First-principles data

compound  space group  method  result
Li2Nb3O3  I4/mmm, tetragonal  r²SCAN  atomic volume 12 Å3/atom
MnRhAl2  I4/mmm, tetragonal  r²SCAN  ΔEf -0.7 eV per atom
LaGa3O3  P2_1/m, monoclinic  r²SCAN  theoretical minimum vertical gap between the valence and conduction bands 0.25 eV
V2B2O5  P-1, triclinic  r²SCAN+U  incompressibility 129 GPa
Hf4Fe7Co  P-3m1, trigonal  r²SCAN  modulus of elasticity in shear 87 GPa; Young modulus 219 GPa
Ni9N  R3, rhombohedral  r²SCAN  crystallographic density Dx 8.85 g/cm3; energy relative to competing phases 47 meV per atom; cohesive energy 4.62 eV per atom; N(EF) 1.00 per eV per atom
KYMo3O8  R-3m, rhombohedral  r²SCAN+rVV10  total magnetic moment per atom 0.0 μB per atom
Na10CaIn8TiS20  P2/m, monoclinic  HSE06  total magnetic moment per atom 0.0 μB per atom